When Ge1 Na2 Pb1 Se2 Te2 in Fmm2 is calculated with HSE06 (remark: doubtful: it includes the strain energy of another functional's geometry), the excess enthalpy over a mechanical mixture of Cm Na2PbGeSe4 and Cm Na2PbGeTe4 is -1.928 meV per atom.